1. Zn6Sb3AsO12 [Pc]: SevenNet-0+D3(BJ) (machine-learned potential) transverse speed of sound in a polycrystal 1.736 km/s, elastic Debye temperature 229.4 K